GGA-PBEsol gives the (11-20) facet of rhombohedral Pd2NiAu [#166] (d_slab = 4.1 Å) a surface energy σ of 1.8 J/m².